r2SCAN meta-GGA gives an In atom (bonded to 6 O at 2.16 to 2.28 Å) in amorphous In-Ga-Zn-O (In:Ga:Zn = 10:1:1) (defect-free quenched configuration #7) (remark: such values missed their lab check, which had only other elements; a learned potential made the glass) a nuclear quadrupole interaction constant C_Q(¹¹⁵In) of -131 MHz and an asymmetry ηQ of the quadrupole coupling tensor of 0.85.
LAK on r²SCAN geometries predicts that an In atom (bonded to 6 O; 3.31 Å from the defect) at an O vacancy holding two H (charge 0; as two H on metals; the missing O was bonded to 3 In; nearest metals In at 2.0 Å, In at 2.1 Å, In at 2.2 Å, In at 3.3 Å and Zn at 3.3 Å) in amorphous oxide of In and Zn in the atomic ratio 5:1 (remark: such values missed their lab check, which had only other elements; a learned potential made the glass) has a nuclear quadrupole interaction constant C_Q(¹¹⁵In) of 165 MHz.
HSE06 on r²SCAN geometries predicts that an In atom (bonded to 5 O at 2.07 to 2.30 Å) in amorphous In-Ga-Zn-O (In:Ga:Zn = 3:2:1) (defect-free quenched configuration #6) (remark: such values missed their lab check, which had only other elements; a learned potential made the glass) has a nuclear quadrupole interaction constant C_Q(¹¹⁵In) of 247 MHz.
r2SCAN meta-GGA gives an In atom (bonded to 5 O at 2.04 to 2.14 Å) in amorphous In-Ga-Zn-O (In:Ga:Zn = 2:3:1) (defect-free quenched configuration #5) (remark: such values missed their lab check, which had only other elements; a learned potential made the glass) a nuclear quadrupole interaction constant C_Q(¹¹⁵In) of 180 MHz and an asymmetry ηQ of the quadrupole coupling tensor of 0.56.
HSE06 on r²SCAN geometries gives an In atom (bonded to 5 O; to 6 O without the defect; 2.09 Å from the defect) at an O vacancy (charge 0; the missing O was bonded to 2 In and 2 Ga; nearest metals In at 1.8 Å, Ga at 1.8 Å, In at 2.1 Å, Ga at 2.3 Å and Ga at 3.7 Å) in amorphous In-Ga oxide (In:Ga = 2:1) (remark: such values missed their lab check, which had only other elements; a learned potential made the glass; the sign means little, as η is near 1) a nuclear quadrupole interaction constant C_Q(¹¹⁵In) of 267 MHz.
LAK on r²SCAN geometries gives an In atom (bonded to 6 O; 2.63 Å from the defect) at interstitial H (charge +1; as a hydroxyl; nearest metals In at 2.5 Å, Zn at 2.6 Å, In at 2.6 Å, Zn at 2.7 Å and Zn at 2.8 Å) in amorphous In-Ga-Zn-O (In:Ga:Zn = 2:1:3) (remark: such values missed their lab check, which had only other elements; a learned potential made the glass; the sign means little, as η is near 1) a nuclear quadrupole interaction constant C_Q(¹¹⁵In) of -49 MHz.
HSE06 on r²SCAN geometries predicts that an In atom (bonded to 5 O at 2.06 to 2.26 Å) in amorphous form of In2O3 (defect-free quenched configuration #6) (remark: such values missed their lab check, which had only other elements; a learned potential made the glass) has a nuclear quadrupole interaction constant C_Q(¹¹⁵In) of 96 MHz.
r2SCAN meta-GGA predicts that an In atom (bonded to 5 O; to 6 O without the defect; 2.29 Å from the defect) at an O vacancy (charge +2; the missing O was bonded to 3 In; nearest metals In at 2.2 Å, In at 2.3 Å, In at 2.4 Å, Ga at 3.6 Å and Ga at 3.8 Å) in amorphous In-Ga oxide (In:Ga = 3:1) (remark: such values missed their lab check, which had only other elements; a learned potential made the glass; includes a lasting rearrangement of the glass) has a nuclear quadrupole interaction constant C_Q(¹¹⁵In) of 169 MHz and an asymmetry ηQ of the quadrupole coupling tensor of 0.47.